addition reaction WO2Cl2 + GeH4 → W(GeH3O)(OH)Cl2 in the gas phase; ωB97X-D3(BJ); W Hirshfeld charge (first reactant): 0.78 e; bond distance d(H–Ge) (reactant 2, reacting bond): 1.53 Å; Mayer's bond order for the reacting hydrogen-germanium bond in the second-listed reactant: 0.96